Calculated properties

## CdI2 (cadmium iodide), isolated sheet
r2SCAN+rVV10 results
electron affinity χ: 3.5 eV

## As4 I3 P3, isolated sheet, both in-plane lattice constants changed by +1%
r2SCAN results
remark: doubtful
electron affinity χ: 5.3 eV